Calculated properties

Ta6GaPt in Pm-3 | PBEsol | formation energy per atom -0.27 eV/atom
ordered SrSbO₂Br₀.₅Cl₀.₅ in P1̄, 2:2 superlattice | PBEsol | formation energy per atom -2.13 eV/atom
YScAu₂Cd₂ in P4mm, 4:4 superlattice | PBEsol | formation energy per atom -0.54 eV/atom
KBrF in I4/mmm | TM (remark: doubtful: it includes the strain energy of another functional's geometry) | formation energy per atom -1.95 eV/atom
ordered ScTe₀.₅S₀.₅ in R3m | PET-OMAD-S (machine-learned potential) | formation energy per atom -1.65 eV/atom
Ni3GeTe2, sheet | r²SCAN+D3(BJ) | formation energy per atom -0.18 eV/atom
Pt₂B in P6₃/mmc | AM05 (remark: doubtful: it includes the strain energy of another functional's geometry) | formation energy per atom -0.20 eV/atom
CrMnAs₂ in Pmn2₁ | SevenNet-0 (machine-learned potential) | formation energy per atom -0.29 eV/atom
Hf₂CrCd in P4/mmm | LDA (remark: doubtful: it includes the strain energy of another functional's geometry) | formation energy per atom 0.02 eV/atom
Cu₃FeS₄ in P4̄3m | HSE06 | formation energy per atom -0.30 eV/atom
Ti6InSn in P21/m, 2 + 2 superlattice | PBEsol | formation energy per atom -0.26 eV/atom
NbCu₂Al in P4/mmm | MACE-MPA-0 (machine-learned potential) | formation energy per atom -0.13 eV/atom